[PET-OMAD-S+D3(BJ) (machine-learned potential)] Rb2InGaH4 (space group Amm2): formation energy = -0.21 eV/atom
[SevenNet-l3i5 (machine-learned potential)] VFeCoZn (space group F-43m): formation energy = -0.15 eV/atom
[RPA@r²SCAN] Ba2YAuO6 (space group Fm-3m): formation energy = -2.30 eV/atom
[GAM] BaPdSn2 (space group R-3m): formation energy = -0.49 eV/atom